First-principles data

Task: estimate the GW (G0W0@r²SCAN) result for lanthanum oxide (R-3c).
Answer: calculated minimum direct band gap 5.487 eV
Experimentally, La2O3 (C-form, Ia-3) has an optical gap of 5.6 eV (film, onset of strong absorption, UV absorption edge).

Q: What does SevenNet-0+D3(BJ) (machine-learned potential) give for Ba4BiP3O10 (P1)?
A: The K0 is 45 GPa.

Q: What does r2SCAN give for LaPt2Sn (R-3m)?
A: The ρ × λ parallel to the c axis is 27.98 10⁻¹⁶ Ω m².

Task: estimate the r2SCAN result for TiWAu (P-3m1).
Answer: formation energy -0.06 eV/atom

Q: What does PBEsol give for Pb3S2Se (Immm) (remark: without LO-TO splitting)?
A: The highest-frequency Γ mode without LO–TO splitting is 203 cm^-1.

Q: What does r²SCAN+rVV10 give for Ir2RhAl3 (Cmmm)?
A: The atomic volume is 13.3 Å3/atom.

Q: What does HSE06 give for Ti3MoN4 (P-6m2)?
A: The single-crystal elastic constant C33 is 868.5 GPa, the single-crystal elastic constant C44 is 176.3 GPa, the Poisson's ratio from the Hill-averaged bulk and shear moduli is 0.239, the aggregate compressional wave velocity VP is 9.559 km/s, the speed of sound (shear waves, polycrystal) is 5.595 km/s and the Debye characteristic temperature from elastic data is 869.7 K.

Task: estimate the PBEsol result for Er3As2S (P-3m1) (on the lattice of Sc3As2S).
Answer: N(E) within ~0.2 eV of EF 3.020 states/eV per atom, electron spin polarization in an energy window around EF -94.51 % and highest spin moment of any atom 2.704 μB

Task: estimate the PBE0+SOC result for NbIrPb (F-43m) (remark: without LO-TO splitting).
Answer: highest-frequency Γ mode without LO–TO splitting 186 cm^-1

Task: estimate the r2SCAN result for Lu10CuAu (I4/mmm).
Answer: formation energy -0.15 eV/atom

Q: What does LDA give for CaZrHf2O7 (C2) (+2% biaxial strain in the (001) plane)?
A: The calculated VBM–CBM gap is 4.27 eV.

Task: estimate the rVV10 result for TeOBr2 (Pca21) (remark: without LO-TO splitting).
Answer: highest-frequency Γ mode without LO–TO splitting 625 cm^-1